Cu3Ga (Pm-3m) / DFT-PBEsol / average DOS within approximately ±0.4 eV of the Fermi level: 0.299 states/eV per atom
LaCuO3(010) surface (Ama2, orthorhombic), film thickness 6.3 Å / DFT-HSE06 / calculated band gap: 2.12 eV
GdFeO3-type LaTiO3, substitutional scandium on the lanthanum site (ScLa), site fraction 1/8 / OFR2 (remark: doubtful: it includes the strain energy of another functional's geometry) / ΔE_sub: 1.48 eV
CdZn2S3 (Imm2, orthorhombic) / HISS / calculated minimum vertical band gap: 3.235 eV
MgFe2(10-10) surface (P63/mmc, hexagonal), film thickness 8.3 Å / DFT-PBEsol / surface energy per unit area: 1.76 J m-2
Gd6MoO12 (R-3), N substituting for O (next to 4 Gd), 4.17% N / DFT-PBEsol (remark: doubtful) / calculated maximum gap around the Fermi energy: 0.834 eV / calculated energy gap between occupied and unoccupied states: 0.492 eV
Zr2TiS3Se3 (Cm, monoclinic) / PET-OMat-S+D3(BJ) (machine-learned potential) / heat of formation: -1.40 eV atom⁻¹
Na2HgSnSe4 (I-4), (100) surface, 13.5 Å film / TM (remark: doubtful: it includes the strain energy of another functional's geometry) / surface energy per unit area: 0.22 J m-2
ZrCuGeAs (P4/nmm, tetragonal) / DFT-HSE06 / calculated band gap: 0.00 eV
ZrAuGa (Pnma, orthorhombic) / DFT-PBEsol / average volume per atom: 17.6 Å³/atom
Sc3InAl2N6 (Cm, monoclinic), neutral indium antisite on the aluminum site (InAl) (5-fold site), 36 atoms/cell / HSEsol / calculated maximum gap around the Fermi energy: 2.514 eV / calculated energy gap between occupied and unoccupied states: 2.514 eV
WC-type RuB, substitutional lithium on the ruthenium site (LiRu), site fraction 1/18 / DFT-PBEsol / ΔE_sub: 2.35 eV
chalcopyrite CuBSe2, substitutional platinum on the copper site (PtCu), site fraction 1/10 / mBEEF (remark: doubtful: it includes the strain energy of another functional's geometry) / ΔE_sub: 1.47 eV
Zr6CO2 (P-31m, trigonal) / DFT-PBEsol / heat of formation: -1.48 eV atom⁻¹
CrIr5 (P4/mmm, tetragonal) / optB88-vdW / average DOS within approximately ±0.2 eV of the Fermi level: 0.934 states/eV per atom
Pt2MgGa2 (Cm) / PET-OMat-S (machine-learned potential) / average volume per atom: 17.3 Å³/atom
La3Y2(0001) surface (R-3m, rhombohedral), film thickness 14.6 Å / r2SCAN+SOC / surface energy per unit area: 0.72 J m-2
Au4Si, (110) film, thickness ~8 Å, Ag replacing the outermost Au atoms / DFT-PBEsol / calculated band gap: 0.00 eV
In3GaP2Sb2 (R3m, rhombohedral), neutral gallium antisite on the indium site (GaIn) (next to 4 P), 32-atom cell, chemical potentials of the pure elements / DFT-HSE06 (remark: doubtful: it includes the strain energy of another functional's geometry) / formation energy E_f: 0.09 eV
Cu2GeSe2Te(100) surface (Imm2, orthorhombic), film thickness 8.1 Å / DFT-PBEsol / E_vac − E_VBM: 4.75 eV
BaAgCuSeS (C2/m, monoclinic) / BEEF-vdW / directionally averaged hole effective mass (harmonic mean): 0.673 mₑ
Na2AgTlF6 (R3), neutral Na vacancy (site 2 of 2), 30-atom cell, from the pure elements / PBEsol+D3 (remark: doubtful: it includes the strain energy of another functional's geometry) / formation energy E_f: 4.62 eV
LaPd4AlIn (I-4m2) / DFT-PBEsol / calculated band gap: 0.00 eV
Hf2MnRh (P4/mmm) / DFT-r2SCAN / unit-cell edge length a: 3.190 Å / unit-cell parameter c: 6.392 Å
CaCu4In (F-43m, cubic) / OFR2 / average DOS within approximately ±0.4 eV of the Fermi level: 0.433 states/eV per atom
Ba4Ga3Ge (Pmm2, orthorhombic), neutral germanium-site vacancy (VGe), 32-atom cell, chemical potentials of the pure elements / DFT-HSE06 (remark: doubtful: it includes the strain energy of another functional's geometry) / formation energy E_f: 1.83 eV
RbKBrI(110) surface (P4/mmm, tetragonal), film thickness 3.5 Å / DFT-r2SCAN / mean nearest-neighbor separation: 3.499 Å / slab thickness d between the centres of the outermost atoms: 0.000 Å / shortest interatomic contact: 3.499 Å
TiSnS2Se2 (Imm2, orthorhombic) / DFT-PBEsol / average DOS within approximately ±0.4 eV of the Fermi level: 0.319 states/eV per atom
Ti5MnIr6 (P2/m, monoclinic) / MS-B86bl (remark: not the ground state) / average DOS within approximately ±0.4 eV of the Fermi level: 0.639 states/eV per atom / spin polarization near EF: -12.06 % / highest spin moment of any atom: 3.798 μ_B
CdIn2SnAs2P2 (Fmm2, orthorhombic) / PBEsol+D3(BJ) / heat of formation: -0.09 eV atom⁻¹
Ba2STe (Pmmn) / PET-OMAD-S (machine-learned potential) / G_Hill: 20.11 GPa / Young's modulus E in the Hill approximation: 51.02 GPa / ν_VRH: 0.268 / aggregate compressional wave velocity VP: 3.599 km s⁻¹ / transverse wave speed cT in a polycrystalline solid: 2.025 km s⁻¹ / elastic Debye temperature θD: 201.7 K
Cd2ZnS3 (Pmn21, orthorhombic) / DFT-HSE06 / unit-cell edge length a: 4.037 Å / lattice parameter b: 12.24 Å / unit-cell parameter c: 5.708 Å / calculated density: 4.549 g/cm3 / mean nearest-neighbor separation: 2.442 Å / shortest interatomic contact: 2.351 Å